## Zr4NbZn5(110) surface (space group P4/mmm), film 7.1 angstroms in thickness
DFT (PBEsol) results
density of electronic states g(E) within roughly 0.2 eV on either side of the Fermi level: 1.013 states/eV per atom

## SrPtIn(10-10) surface (space group P-62m), film 13.1 angstroms in thickness
DFT (r2SCAN) results
remark: doubtful
density of electronic states g(E) within roughly 0.2 eV on either side of the Fermi level: 0.520 states/eV per atom

## Mg3Y3CuGe2 (space group P-62m)
DFT (PBEsol) results
remark: doubtful
density of electronic states g(E) within roughly 0.2 eV on either side of the Fermi level: 0.287 states/eV per atom

## PuBr3 (space group Cmcm)
OFR2 results
remark: doubtful
density of electronic states g(E) within roughly 0.2 eV on either side of the Fermi level: 1.440 states/eV per atom
spin polarization near the Fermi level: 100 %

## IrGe (space group Pnma)
SOGGA results
density of electronic states g(E) within roughly 0.2 eV on either side of the Fermi level: 0.558 states/eV per atom

## V5MnFe4 (space group P4/mmm)
DFT (r2SCAN) results
remark: doubtful
density of electronic states g(E) within roughly 0.2 eV on either side of the Fermi level: 0.690 states/eV per atom
spin polarization near the Fermi level: 29.40 %
maximum local spin moment: 2.903 μ_B

## YSc2Al(110) surface (space group P4mm), film 11.7 angstroms in thickness
HSEsol results
density of electronic states g(E) within roughly 0.2 eV on either side of the Fermi level: 0.890 states/eV per atom

## Ag3CuIn(100) surface (space group Pnma), film 13.9 angstroms in thickness
r2SCAN+D3(BJ)-ATM results
remark: doubtful
density of electronic states g(E) within roughly 0.2 eV on either side of the Fermi level: 0.317 states/eV per atom

## Pd8In (space group I4/mmm)
DFT (LDA) results
density of electronic states g(E) within roughly 0.2 eV on either side of the Fermi level: 1.188 states/eV per atom

## MgPd3P, (010) slab, around 8 Å in thickness, indices relative to the ordered structure's axes, outermost Mg exchanged for Li
hybrid DFT (HSE06) results
density of electronic states g(E) within roughly 0.2 eV on either side of the Fermi level: 0.424 states/eV per atom

## scandium monoselenide (ScSe) (space group P-6m2), (11-20) facet, film 16.3 angstroms in thickness
DFT (PBEsol) results
density of electronic states g(E) within roughly 0.2 eV on either side of the Fermi level: 1.144 states/eV per atom

## Ag6Al (space group C2/m)
LDA (VWN) results
density of electronic states g(E) within roughly 0.2 eV on either side of the Fermi level: 0.284 states/eV per atom

## SrLa7(100) surface (space group Immm), film 9.2 angstroms in thickness
r2SCAN+SOC results
density of electronic states g(E) within roughly 0.2 eV on either side of the Fermi level: 1.551 states/eV per atom

## Y2TeS(11-20) surface (space group R3m), film 9.9 angstroms in thickness
DFT (PBEsol) results
density of electronic states g(E) within roughly 0.2 eV on either side of the Fermi level: 0.711 states/eV per atom

## FeRh2In (space group Fm-3m)
rMS-RPBEl results
density of electronic states g(E) within roughly 0.2 eV on either side of the Fermi level: 0.943 states/eV per atom
Fermi-surface average of vF: 1.805 10⁵ m/s
spin polarization near the Fermi level: -77.27 %
maximum local spin moment: 3.358 μ_B

## Ba2Ag (space group I4/mmm), (110) surface, 11.5 Å film
DFT (PBEsol) results
density of electronic states g(E) within roughly 0.2 eV on either side of the Fermi level: 1.094 states/eV per atom

## RuRh4(001) surface (space group I4/m), film 7.5 angstroms in thickness
mBEEF results
density of electronic states g(E) within roughly 0.2 eV on either side of the Fermi level: 1.639 states/eV per atom

## La2NiGa6(111) surface (space group Fm-3m), film 5.1 angstroms in thickness
DFT (PBEsol) results
density of electronic states g(E) within roughly 0.2 eV on either side of the Fermi level: 0.771 states/eV per atom

## BaAuO2 (space group P63/mmc)
DFT (r2SCAN) results
remark: doubtful: a missing or small moment may come from starting with too little spin, or none
density of electronic states g(E) within roughly 0.2 eV on either side of the Fermi level: 1.608 states/eV per atom

## RhPd, (11-20) slab, approximately 10 Å thick
DFT (PBEsol) results
density of electronic states g(E) within roughly 0.2 eV on either side of the Fermi level: 1.787 states/eV per atom

## HfCu2(10-11) surface (space group P6/mmm), film 15.6 angstroms in thickness
r2SCAN+SOC results
density of electronic states g(E) within roughly 0.2 eV on either side of the Fermi level: 0.591 states/eV per atom

## Mg4Pt2GaGe(11-20) surface (space group P-6m2), film 10.9 angstroms in thickness
r2SCAN+rVV10 results
remark: doubtful
density of electronic states g(E) within roughly 0.2 eV on either side of the Fermi level: 0.366 states/eV per atom

## TiZn (space group P4/mmm)
LDA (VWN) results
density of electronic states g(E) within roughly 0.2 eV on either side of the Fermi level: 1.068 states/eV per atom
Fermi-surface average of vF: 3.060 10⁵ m/s

## PdAu8 (space group I4/mmm)
DFT (r2SCAN) results
density of electronic states g(E) within roughly 0.2 eV on either side of the Fermi level: 0.273 states/eV per atom